Simulation summary

With PBE+D3(BJ), we obtain for a sheet of TiSbSe2Te2 (space group Pm) (1 layer) a calculated electronic band gap of 0.00 eV. Calculations on neutral Ge_{i} in ordered Sn0.125Si0.375Ge0.5 (space group I-42m) (32-atom supercell, referenced to the pure elements) with PBE (remark: doubtful: it includes the strain energy of another functional's geometry) yield a ΔEf of 3.81 eV.